Q: What does LAK give for AlBNAs [R3m] ((10-10) biaxial strain, ε = +2.4%)?
A: The strain energy per atom is 15.79 meV atom⁻¹ and the average in-plane normal stress (+ tensile, − compressive) is 8.366 GPa.